Simulation summary

Compound  Symmetry  Case  Functional  Remark  Result
w-aluminium nitride  -  pair made of Al-site Ca and a vacancy on the N sublattice, overall spin moment 0 μB when the defect charge is 0, 1 μB when it is -1  HISS  this method missed its lab check  transition level ε(0/−1) measured from the VBM 5.18 eV; transition level ε(0/−1) measured down from the CBM 1.44 eV
hexagonal gallium mononitride  -  pair made of N-site O and a vacancy on the N sublattice, overall spin moment 1 μB when the defect charge is +1, 0 μB when it is 0  HSE06  -  transition level ε(+1/0) measured from the VBM 2.54 eV; transition level ε(+1/0) measured down from the CBM 0.67 eV
monoclinic hafnium dioxide  P2_1/c, #14  pair made of Hf-site Si and Hf-site Ta, charge-state-specific ground-state geometry  r²SCAN  not checked against measurements  transition level ε(0/−1) measured from the VBM 4.09 eV; pressure coefficient of the energy separation from the VBM up to the (0/-1) level 37 meV/GPa; rate of change with pressure of EC − ET for the (0/-1) level -32 meV/GPa
m-zirconium oxide  -  pair made of Zr-site Ge and Zr-site Si, charge-state-specific ground-state geometry  DD-r²SCAN  not checked against measurements  transition level ε(+1/0) measured from the VBM 1.22 eV; pressure coefficient of the energy separation from the VBM up to the (+1/0) level 10 meV/GPa; rate of change with pressure of EC − ET for the (+1/0) level -8 meV/GPa